First-principles data

* AlGa7As8 (space group F-43m), B_{Al} defect, ordered alloy, under the most favorable growth conditions for the defect, Δμ_B = -0.24 eV and Δμ_Al = -1.25 eV relative to the elemental phases: r2SCAN with HSE06 band edges (remark: not checked against measurements) ΔE_f(q = 0) with the Fermi energy at the VBM 1.02 eV, defect formation energy E^f for a mid-gap Fermi level 1.02 eV